Calculated properties

AcFePuO6 (space group P312) by r2SCAN+U -> ΔEf -2.77 eV/atom
K3Gd(BO3)2 (space group Pnnm) by r²SCAN -> ΔEf -2.67 eV/atom
La2IrCl (space group R-3m) by r2SCAN+rVV10 -> ΔEf -1.52 eV/atom
Ba2CuIrO6 (space group I4/mmm) by r²SCAN -> ΔEf -1.79 eV/atom
Cs3AmF7 (space group Cm) by r²SCAN -> ΔEf -3.28 eV/atom
CaCu2Si2 (space group I4/mmm) by r²SCAN -> ΔEf -0.43 eV/atom
CeNiNpO6 (space group P-31c) by r2SCAN+U -> ΔEf -2.75 eV/atom
Dy5Rh2O12 (space group C2/m) by r²SCAN -> ΔEf -2.91 eV/atom
Y2In3Al3 (space group Pmmm) by r²SCAN -> ΔEf -0.44 eV/atom
DyRu2Ge2 (space group I4/mmm) by r²SCAN -> ΔEf -0.71 eV/atom
Ra2CrNpO6 (space group Fm-3m) by r2SCAN+U -> ΔEf -3.01 eV/atom
C15H16N4O4 (space group C222_1) by r2SCAN+rVV10 -> ΔEf -0.22 eV/atom
BaSn2BrF5 (space group P4/nmm) by r²SCAN -> ΔEf -2.78 eV/atom
NaBa2Cu3S5 (space group C2/m) by r²SCAN -> ΔEf -1.20 eV/atom
K3Na3N2O8 (space group Pbcn) by r²SCAN -> ΔEf -1.17 eV/atom
Y2MgCo2 (space group P4/mbm) by r²SCAN -> ΔEf -0.05 eV/atom